Within r2SCAN+rVV10, initially clean Al(111) after adsorption of 1.2 I atoms per nm² (0.83 nm² cell) is found to have an avg. Bader partial charge prior to modification, surface Al binding 1 added I of 0.01 e, a ⟨q_Bader⟩ after modification, surface Al coordinated by 1 added I of 0.26 e, a mean Al–Al back-bond length before modification, for back bonds that stay intact, surface Al bonded to 1 of the added I of 2.833 Å and a mean Al–Al back-bond length after modification, intact back bonds of surface Al bonded to 1 added I of 2.861 Å.
the gas-phase reaction [Hf(SiH3)4]2 → 2 Hf(SiH3)4 was studied in ωB97M(2)//PBE0-D3(BJ) (remark: not checked against measurements), where its 298 K dissociation enthalpy equals 532.8 kJ/mol.
Within B2GP-PLYP-D3(BJ)//ωB97X-D3(BJ), the electron-induced heterolytic cleavage CFCl2Br → CCl2Br⁺ + F⁻ in the gas phase (remark: not checked against measurements) is found to have a minimum energy thermochemically required for the reaction at 0 K of 8.92 eV.
An H atom (of a hydroxyl; nearest O at 0.990 and 1.81 Å; its O has Ga at 1.94 Å (which has 4 O), Zn at 2.07 Å (4 O), Zn at 2.44 Å (5 O)) at interstitial H (charge -1; as a hydroxyl; nearest metals Ga at 2.4 Å, Ga at 2.5 Å, Zn at 2.5 Å, Zn at 3.2 Å and In at 3.4 Å) in amorphous InGaZnO4 of low density (4.75 g/cm³) was studied in LAK on r2SCAN geometries (remark: such values missed their lab check, which had only other elements; a learned potential made the glass; metals trap two of the electrons, and in HSE06 such forms are almost never as stable as charge +1; includes a lasting rearrangement of the glass), where its ²H quadrupole coupling C_Q (eQV_zz/h) equals 0.222 MHz and its ηQ equals 0.04.